Compound; Symmetry; Case; Method; Remark; Eb(solute–vacancy), with Eb > 0 for attraction [eV]
TiSi2; Cmcm; Pt migration by the vacancy mechanism, on Ti's site, paired with a vacancy of Ti, axes a < c < b; PBEsol on r2SCAN geometries; not checked against measurements; 0.37